Simulation summary

The reaction O-H* + Hf(MeCp)2Me(OMe) → O-Hf(MeCp)2(OMe)* + CH4 (first ligand exchange) on hydroxylated α-Al2O3(0001), with 15.3 bridging OH per nm² (1.37 nm² cell) was studied in r2SCAN+rVV10, where its formed Hf-O bond length in the final state (FS) equals 1.94 angstrom.